First-principles data

DFT (LDA) gives the (10-10) surface of cinnabar (HgS) (P3221) (4.8 Å film) (remark: doubtful: a label or description may not fit the structure that was computed) an electron affinity of 4.94 eV.

revPBE gives a (111)-oriented film of CaCd3 (about 13 Å thick, with lanthanum in place of the outermost calcium) a calculated band gap of 0.00 eV.